At the optPBE-vdW level, W2SnSe5Te in Cm shows a ΔE<sub>f</sub> of -0.2 eV atom⁻¹.